Computed values

| compound | method | result |
|---|---|---|
| epsilon-hafnium dihydride | DFT (LDA) | N(E) within ~0.2 eV of E_F 0.166 states/eV per atom; mean Fermi speed 5.185 10⁵ m/s; modulus of rigidity (Hill average) 36.39 GPa; polycrystalline Young's modulus (Hill) 101.8 GPa; elastic stiffness c11 272.1 GPa; elastic stiffness c12 117.9 GPa |
| Ti2CSn MAX phase | DFT-PBEsol | N(E) within ~0.2 eV of E_F 0.482 states/eV per atom |